Computed values

| Crystal | Space group | Case | Method | Remark | Result |
|---|---|---|---|---|---|
| Sr2CaTi2O7 | I4mm | +2.25% biaxial strain in the (100) plane, other dimensions held | PBE | - | mean nearest-neighbour (NN) spacing 2.130 angstrom; shortest bond length from Ca to its first coordination sphere 2.487 angstrom; d_max from Ca to its first coordination shell 2.814 angstrom |
| InS | - | atomically thin sheet | PBE | - | mean nearest-neighbour (NN) spacing 2.552 angstrom; separation of the outermost nuclei along the surface normal 3.122 angstrom; lattice parameter a 3.963 angstrom; lattice parameter b 11.10 angstrom; mean S-site bond distance (CN = 3) 2.569 angstrom |
| Sc₅GaN₆ | C2/m | +3% shear strain between [001] and [010] | PBE | - | mean nearest-neighbour (NN) spacing 2.193 angstrom; shortest bond length from Sc to its first coordination sphere 2.193 angstrom; d_max from Sc to its first coordination shell 2.282 angstrom |
| PtPdTi₂Ge₄ | Pm | on the lattice of PtPdNi2Ge4 | PBE | - | mean nearest-neighbour (NN) spacing 2.537 angstrom; mean Ti-site bond distance (CN = 10) 2.697 angstrom |
| HfVS₄ | P3̄m1 | -3.6% biaxial strain in the (0001) plane, other dimensions held | rev-vdW-DF2 | - | mean nearest-neighbour (NN) spacing 2.432 angstrom; shortest bond length from S to its first coordination sphere 2.377 angstrom; d_max from S to its first coordination shell 2.487 angstrom |
| RbCu4S3 | P4/mmm | +1.8% shear strain between [110] and [001] | PBE | - | mean nearest-neighbour (NN) spacing 2.477 angstrom; shortest bond length from Rb to its first coordination sphere 3.433 angstrom; d_max from Rb to its first coordination shell 3.950 angstrom |
| NaCl-type YS | - | on the lattice of ErS | PBE | - | mean nearest-neighbour (NN) spacing 2.785 angstrom; mean Y-site bond distance (CN = 6) 2.785 angstrom |
| BaSrHf₂O₆ | P4/mmm | - | LDA | doubtful | mean nearest-neighbour (NN) spacing 2.210 angstrom; lattice constant c 8.196 angstrom |
| Hf₄TiN₅ | C2/m | +3% shear strain between [010] and [001] | PBEsol | - | mean nearest-neighbour (NN) spacing 2.183 angstrom; shortest bond length from Hf to its first coordination sphere 2.183 angstrom; d_max from Hf to its first coordination shell 2.276 angstrom |
| SnSb₂S₂Te₂ | - | atomically thin sheet, +1% biaxial strain in its plane | PBE | - | mean nearest-neighbour (NN) spacing 2.903 angstrom; separation of the outermost nuclei along the surface normal 10.25 angstrom; shortest bond length from Sn to its first coordination sphere 2.948 angstrom; d_max from Sn to its first coordination shell 3.268 angstrom |
| CuAlPBr | - | atomically thin sheet, -1% biaxial strain in its plane | PBE | - | mean nearest-neighbour (NN) spacing 2.355 angstrom; separation of the outermost nuclei along the surface normal 3.721 angstrom; shortest bond length from Al to its first coordination sphere 2.222 angstrom; d_max from Al to its first coordination shell 2.222 angstrom |
| SnReSe₄ | P6̄m2 | +2.4% shear strain between [11-20] and [1-100] | rev-vdW-DF2 | - | mean nearest-neighbour (NN) spacing 2.643 angstrom; shortest bond length from Re to its first coordination sphere 2.559 angstrom; d_max from Re to its first coordination shell 2.574 angstrom |
| Sn₂GeSiN₄ | Pc | on the lattice of Zn2GeSiN4 | PBEsol | - | mean nearest-neighbour (NN) spacing 1.794 angstrom; mean Sn-site bond distance (CN = 4) 2.201 angstrom |
| Mg₃CuCl₈ | - | atomically thin sheet, +1.6% biaxial strain in its plane | PBE | - | mean nearest-neighbour (NN) spacing 2.471 angstrom; separation of the outermost nuclei along the surface normal 2.764 angstrom; shortest bond length from Mg to its first coordination sphere 2.499 angstrom; d_max from Mg to its first coordination shell 2.575 angstrom |
| TaVO₅ | C2/m | +2% biaxial strain in the (001) plane, other dimensions held | PBE | - | mean nearest-neighbour (NN) spacing 1.791 angstrom; shortest bond length from Ta to its first coordination sphere 1.828 angstrom; d_max from Ta to its first coordination shell 2.198 angstrom |
| WHf₃Se₂Te₆ | P3m1 | on the lattice of WMo3Se2Te6 | rev-vdW-DF2 | - | mean nearest-neighbour (NN) spacing 2.757 angstrom; mean Hf-site bond distance (CN = 6) 2.817 angstrom |
| Ir₃Ag₂Cu | P3m1 | on the lattice of Co3Ag2Cu | PBE | - | mean nearest-neighbour (NN) spacing 2.609 angstrom; mean Ir-site bond distance (CN = 12) 2.681 angstrom |
| NbWS4 | Cm | +3.6% shear strain between [001] and [010] | PBE+D3(BJ) | - | mean nearest-neighbour (NN) spacing 2.411 angstrom; shortest bond length from S to its first coordination sphere 2.406 angstrom; d_max from S to its first coordination shell 2.464 angstrom |
| Cu₂SSe | P4mm | on the lattice of Fe2SSe | rev-vdW-DF2 | - | mean nearest-neighbour (NN) spacing 2.332 angstrom; mean Cu-site bond distance (CN = 8) 2.461 angstrom |
| Hg₄Zn₂Se₃Te₃ | Pm | +3% biaxial strain in the (100) plane, other dimensions held | PBEsol | - | mean nearest-neighbour (NN) spacing 2.655 angstrom; shortest bond length from Zn to its first coordination sphere 2.504 angstrom; d_max from Zn to its first coordination shell 2.729 angstrom |
| CdSnO2 | P4/nmm | on the lattice of MgSnO2 | rev-vdW-DF2 | - | mean nearest-neighbour (NN) spacing 2.182 angstrom; mean Cd-site bond distance (CN = 4) 2.141 angstrom |
| NaLaHf₂O₆ | I4̄2m | +2% biaxial strain in the (110) plane, other dimensions held | r2SCAN | - | mean nearest-neighbour (NN) spacing 2.184 angstrom; shortest bond length from O to its first coordination sphere 2.068 angstrom; d_max from O to its first coordination shell 2.110 angstrom |
| TlGaS2 | - | sheet, -1% biaxial strain in its plane | PBEsol | - | mean nearest-neighbour (NN) spacing 2.455 angstrom; separation of the outermost nuclei along the surface normal 5.016 angstrom; shortest bond length from S to its first coordination sphere 2.369 angstrom; d_max from S to its first coordination shell 2.541 angstrom |
| defect chalcopyrite CdAl₂S₄ | - | +2.4% biaxial strain in the (110) plane, other dimensions held | r2SCAN | - | mean nearest-neighbour (NN) spacing 2.312 angstrom; shortest bond length from Al to its first coordination sphere 2.267 angstrom; d_max from Al to its first coordination shell 2.281 angstrom |
| Ag₁₂Sn₃Sb | Pmm2 | -4.5% uniaxial strain along [100], other dimensions held | r2SCAN | - | mean nearest-neighbour (NN) spacing 2.868 angstrom; shortest bond length from Ag to its first coordination sphere 2.853 angstrom; d_max from Ag to its first coordination shell 3.119 angstrom |
| MgZnO₂ | Cm | +1% biaxial strain in the (010) plane, other dimensions held | PBEsol | - | mean nearest-neighbour (NN) spacing 1.982 angstrom; shortest bond length from Zn to its first coordination sphere 1.979 angstrom; d_max from Zn to its first coordination shell 2.011 angstrom |
| Ag₄CTe₆O | P6̄2m | on the lattice of Li4CTe6O | PBE | - | mean nearest-neighbour (NN) spacing 2.387 angstrom; mean Ag-site bond distance (CN = 6) 2.924 angstrom |
| rock-salt SrSe | - | +3% biaxial strain in the (001) plane, other dimensions held | PBEsol | - | mean nearest-neighbour (NN) spacing 3.098 angstrom; shortest bond length from Sr to its first coordination sphere 3.098 angstrom; d_max from Sr to its first coordination shell 3.191 angstrom |
| ScZnAlO₄ | R3m | +2% biaxial strain in the (0001) plane, other dimensions held | PBEsol | - | mean nearest-neighbour (NN) spacing 1.946 angstrom; shortest bond length from Zn to its first coordination sphere 1.973 angstrom; d_max from Zn to its first coordination shell 2.007 angstrom |
| ilmenite-type MnNiO₃ | - | +1.6% biaxial strain in the (0001) plane, other dimensions held | PBEsol | - | mean nearest-neighbour (NN) spacing 1.905 angstrom; shortest bond length from Mn to its first coordination sphere 1.888 angstrom; d_max from Mn to its first coordination shell 1.953 angstrom |
| Rb₂PtF₆ | P3̄m1 | on the lattice of K2PtF6 | PBE | - | mean nearest-neighbour (NN) spacing 2.176 angstrom; mean Rb-site bond distance (CN = 12) 2.973 angstrom |
| AuLiTe₄ | P2/c | on the lattice of AuAgTe4 | PBEsol | - | mean nearest-neighbour (NN) spacing 2.684 angstrom; mean Li-site bond distance (CN = 6) 2.928 angstrom |